First-principles data

Task: estimate the DFT-PBEsol result for the (100) surface of NbPd2 (I4/mmm) (10.0 Å film).
Answer: γ$_{surf}$ 2.6 J m-2

Q: What does HISS give for the (0001) MgGa$_2$ surface (P6$_3$/mmc) (6.8 Å thick film) (remark: doubtful: the cells may differ in a second way, such as a distortion that only some of them made, so their differences needn't come from the stated change)?
A: The electronic DOS in a window of about ±0.2 eV centered on the Fermi energy is 0.314 states/eV per atom.

Task: estimate the MACE-MPA-0 (machine-learned potential) result for the neutral $\mathrm{Al_{Ge}}$ defect in CaAl$_3$Ge (P1) (pure-element reservoirs, 25-atom supercell) (remark: doubtful).
Answer: defect formation energy 0.2 eV

Q: What does DFT-PBEsol give for the neutral $\mathrm{V_{Te}}$ defect (site 3 of 7) in ordered WS$_{0.25}$Te$_{1.75}$ (P3m1) (36-atom host supercell)?
A: The cell spin magnetic moment is 0.000 Bohr magnetons and the maximum spin magnetic moment on a single atom is 0.000 Bohr magnetons.

Q: What does DFT-PBEsol give for the $\mathrm{Fe_{Ga}}$ defect (site 1 of 2) in InGa$_2$AlAs$_4$ (Pmm2) (1-in-8 replacement) (remark: doubtful: the moment doesn't fit the electron count, so bands are partly filled on this k-mesh)?
A: The cell spin magnetic moment is 4.185 Bohr magnetons and the maximum spin magnetic moment on a single atom is 3.018 Bohr magnetons.

Q: What does MEAM (force field) give for Co$_3$Cu$_2$ (R-3m)?
A: The Hill shear modulus is 68.93 GPa, the polycrystalline Young's modulus (Hill) is 185.0 GPa, the C$_{11}$ is 305.0 GPa, the C$_{12}$ is 146.9 GPa, the C$_{13}$ is 141.3 GPa and the C$_{33}$ is 285.2 GPa.

Q: What does DFT (r2SCAN) give for the (100) surface of SrIn8 (I4/mmm) (4.9 Å film)?
A: The mean distance to the closest neighbouring atom is 3.005 angstrom, the geometric slab thickness excluding atomic radii is 3.370 angstrom and the shortest interatomic distance is 2.913 angstrom.

Task: estimate the AM05 result for Sn substituting for Al (site 2 of 2) in ScAl2B3N6 (Cm) (1 in 6) (remark: doubtful: it includes the strain energy of another functional's geometry).
Answer: ΔE$_{sub}$ 5.8 eV